Computed values

The reaction SiHCl3(g) + H* → SiHCl2* + HCl(g) (exchange with a surface group; the two bonds swap partners) at a surface Si atom on hydrogen-terminated Si(110) surface (1.25 nm² cell) was studied in transition-state theory on ωB97M-V//r2SCAN+rVV10 (remark: not checked against measurements), where its lg(r/s⁻¹) per free surface site, gas → TS, 1 Torr, 400 °C equals -16.8, its lg(r/s⁻¹) per free surface site, gas → TS, 1 Torr, 600 °C equals -12.4, its lg(r/s⁻¹) per free surface site, gas → TS, 1 Torr, 800 °C equals -9.6, its lg(r/s⁻¹) per free surface site, gas → TS, 1 Torr, 1000 °C equals -7.7, its log10 k (s⁻¹) for barrier crossing from the adsorbed state, 400 °C equals -8.0 and its log10 k (s⁻¹) for barrier crossing from the adsorbed state, 600 °C equals -3.3.

Within transition-state theory on RPBE//r2SCAN+rVV10, the reaction SiH4(g) → SiH3* + H* (dissociative adsorption) at two bonded surface atoms (bare Ge and bare Ge) on otherwise H-terminated Si(110) (1.25 nm² cell) (remark: r2SCAN+rVV10 missed its lab check on barriers) is found to have a lg(r/s⁻¹) per free surface site, gas → TS, 1 Torr, 400 °C of -4.8, a lg(r/s⁻¹) per free surface site, gas → TS, 1 Torr, 600 °C of -3.0, a lg(r/s⁻¹) per free surface site, gas → TS, 1 Torr, 800 °C of -1.9 and a lg(r/s⁻¹) per free surface site, gas → TS, 1 Torr, 1000 °C of -1.0.